Calculated properties

| formula | system | method | remark | reverse energy barrier [eV] |
|---|---|---|---|---|
| a Ga dangling bond (backed by three N) near the interface of SiO2 on the polar faces of Al0.25Ga0.75N | 0.6 Å into the Al0.25Ga0.75N from interface 1, the metal face, (0001), of Al0.25Ga0.75N against SiO2, total charge 0, reaction: among the atoms of Ga• + H2O, a step that breaks Ga-O and O-H and forms Al-O, Ga-H, Ga-O and Ga-O | LC-ωPBE | one path at one site in one model; a more direct path may be much lower; an end point may not be fully relaxed; may include a change elsewhere in the stack; the end is hardly a minimum; the climb out of an intermediate well exceeds this barrier; more than one step, with one saddle converged; the products have a lower arrangement; no saddle lies above both ends; not checked against measurements | 0.00 |
| regular Si-Ge bond near the interface of SiO2 on Ge(001) | 0.2 Å into the amorphous SiO2 from interface 2, total charge 0, reaction: Si-Ge + HF → Si-F + H-Ge | HISS | one path at one site in one model; an end point may not be fully relaxed; more than one step, with one saddle converged; not checked against measurements | 2.01 |